Computed values

HSE06 gives O vacancy in the vicinity of the a-InGaZnO$_4$/a-SiO$_2$ interface (3.0 Å from interface 2 in a-SiO$_2$, coordinated by 2 Si, E$_F$ at the a-InGaZnO$_4$ VBM, chemical potential referenced to O$_2$ molecules) (remark: one site in one model; not converged with the cell's size; not checked against measurements) a ΔH$_f$ (q = +2) of -2.45 eV.
RPBE//rev-vdW-DF2 gives Rh(CH3C(O)CHC(CH2)O)(acac)2 adsorbed on Rh(111) (acac: acetylacetonate) (remark: the same calculation in rev-vdW-DF2 missed its lab check) an E$_{form}$ using solid Rh and CH$_4$, H$_2$O and H$_2$ gases as references of 21.81 eV.
RPBE//rev-vdW-DF2 predicts that atomic H adsorbed on Al/Ni-terminated NiAl(110) precovered with 0.6 Ni(Cp) per nm² (A = 1.64 nm²) (remark: the same calculation in rev-vdW-DF2 missed its lab check on clean surfaces) has a formation energy with H$_2$(g) as the reference state of -0.21 eV.
RPBE on r2SCAN geometries gives a vacancy of Hf in amorphous Hf41Si11N48 (mean over sites) (remark: not checked against measurements; a learned potential made the glass; sites were chosen for an easy hop of the host's atom) an E$_{vac}$^f (reference: elemental bulk Hf) of 2.23 eV.
optB86b-vdW on r2SCAN geometries predicts that a neutral Mo vacancy in Mo (Im-3m) (remark: not checked against measurements) has an E$_{form}$ of 2.90 eV.
HSE06 gives O vacancy in amorphous In–Ga–Zn–O with a cation ratio In:Ga:Zn of 3:1:1 (3-site average, 2 In + 1 Zn around O, E$_F$ = E$_{CBM}$, chemical potential from ½O$_2$) (remark: a learned potential made the glass; not checked against measurements; some of its traps are shallow in r2SCAN, and may ionise in a larger cell) a charged-state formation energy (q = 0) of 3.01 eV.
r2SCAN+rVV10//rev-vdW-DF2 predicts that CH$_3$CC(ads) on CoSi$_2$(111) with Si termination (remark: the same calculation in rev-vdW-DF2 missed its lab check) has a formation energy with CH$_4$(g) and H$_2$(g) as reference states of 3.91 eV.
HSE06 (relaxed in HSE06) gives nitrogen substituting for oxygen in amorphous indium gallium zinc oxide (In:Ga:Zn = 2:1:2) (oxygen position formerly bound to zinc (1.97 Å) and indium (2.04, 2.09 Å), electron chemical potential at the CBM, atomic references ½N$_2$ and ½O$_2$) (remark: a learned potential made the glass; not checked against measurements, and a related check on crystals missed; one site in one model) a charged-state formation energy (q = +1) of 5.39 eV, a charged-state formation energy (q = 0) of 4.60 eV and a charged-state formation energy (q = -1) of 4.49 eV.